Simulation summary

4H-silicon carbide, Cl substituting for C paired with vanadium substituting for Si, 4H polytype, charge +2, spin 1, on the quasi-cubic site of C and the quasi-cubic site of Si, about C3v symmetry, nucleus: Si with 4 C at 1.84 to 1.91 Å, 3.17 Å from the atom with the most spin, mean of 6 alike by HSE06 => site spin magnetisation (Voronoi-cell integration) 0.004 electrons, l = 0 projected spin population in the atom's PAW sphere 0.001 electrons, Np↑ − Np↓ in the atom's PAW sphere 0.001 electrons
monoclinic hafnium dioxide [P2₁/c, #14], W–vacancy complex (W_Hf–V_O), charge +2, spin 1, on the O site with 3 Hf at a mean 2.08 Å, about C1 symmetry, nucleus: Hf with 7 O at 2.04 to 2.35 Å, 3.48 Å from the atom with the most spin by r²SCAN on HSE06 geometries => site spin magnetisation (Voronoi-cell integration) 0.006 electrons